Calculated properties

Calculations on cubic RhTiLiSi (F-43m, No. 216) with AM05 yield a volume per atom of 12.9 Å^3/atom.
With r2SCAN+D4+SOC, we obtain for Ag2GaAlSe4 (I-42m) a volume per atom of 24.4 Å^3/atom.
Calculations on orthorhombic MgCa3AsSe2Cl (Immm, No. 71) with PET-OMAD-S (machine-learned potential) yield a volume per atom of 24.0 Å^3/atom.
Calculations on rhombohedral TeS2 (R-3m, No. 166) (uniaxial strain ∥ [11-20]: +2.4%) with r2SCAN+D3(BJ) yield a volume per atom of 25.0 Å^3/atom.